DFT results

MgZnSe2 in R-3m, No. 166, (0001) biaxial strain, ε = +1% / GGA-PBEsol (remark: without LO-TO splitting) / maximum zone-center phonon frequency (no LO-TO splitting): 264 1/cm
MgSn2S2Se in I4/mmm, No. 139 / HSE06 / atomic volume: 23.9 Å³ per atom
anti-Ruddlesden–Popper Ca4Bi2O, shear strain of +2.25% between the [001] and [110] directions / MACE-MPA-0 (machine-learned potential) / elastic strain energy: 1.323 meV/atom / shear stress: 0.682 GPa
MgVN2 in R-3m, No. 166 / MS1 / formation enthalpy: -1.00 eV/atom